{"compound": "MnFe3N", "space_group": "Pm-3m", "method": "PBEsol", "average volume per atom [Å^3/atom]": 10.6}